Calculated properties

Be2Zn3S3Se2 in R3m, neutral V_Zn (next to 3 S and 1 Se), simulation box of 70 atoms by r²SCAN+rVV10 (remark: doubtful: the moment doesn't fit the electron count, so bands are partly filled on this k-mesh) -> net μ_spin per cell 1 μ_B, maximum local spin moment 0.082 μ_B
ordered Sr0.25Ca0.75O in Pm-3m, Na_Sr, 1 out of 4 by hybrid DFT (HSE06) -> net μ_spin per cell 1 μ_B
Ca2AlGeP in P21/m, neutral V_Al, simulation box of 30 atoms by DFT (r2SCAN) (remark: doubtful: the moment doesn't fit the electron count, so bands are partly filled on this k-mesh) -> net μ_spin per cell 0.571 μ_B, maximum local spin moment 0.184 μ_B
K2NaCuF6 in Fm-3m, Au_Cu, 1 out of 4 by DFT (r2SCAN) -> net μ_spin per cell 4 μ_B, maximum local spin moment 1.138 μ_B
triclinic BiTaO4, Fe_Ta (site 2 of 2), 12.5% Fe doping by DFT (r2SCAN) -> net μ_spin per cell 3 μ_B, maximum local spin moment 2.294 μ_B
ordered ZrS1.75Se0.25 in P3m1, Ta_Zr (site 2 of 4), 1 out of 12 by vdW-DF-cx (remark: doubtful) -> net μ_spin per cell 0.167 μ_B, maximum local spin moment 0.056 μ_B
ilmenite CdSnO3 in R-3, Ru substituting for Sn, 1 in 8 by r²SCAN+rVV10 -> net μ_spin per cell 2.074 μ_B, maximum local spin moment 1.588 μ_B
TaNb2MoCo8 in P-4m2, substitutional vanadium on the Nb site, 1 out of 4 by DFT (PBEsol) (remark: doubtful) -> net μ_spin per cell 3.618 μ_B
Rb3CrH6 in Fm-3m, Sr substituting for Rb (12-fold site), 1 in 12 by r²SCAN+rVV10 (remark: doubtful) -> net μ_spin per cell 11 μ_B
RbAgO2 in Pmmm, F_O, 1 out of 16 by DFT (PBEsol) -> net μ_spin per cell 1 μ_B, maximum local spin moment 0.175 μ_B
OII-HfO2, Gd_Hf, 25% Gd doping by DFT (PBEsol) -> net μ_spin per cell 6 μ_B, maximum local spin moment 6.787 μ_B
Sr4Te3 in R-3m, neutral V_Sr (6-fold site), simulation box of 28 atoms by DFT (r2SCAN) (remark: doubtful: the moment doesn't fit the electron count, so bands are partly filled on this k-mesh) -> net μ_spin per cell 1.778 μ_B, maximum local spin moment 0.070 μ_B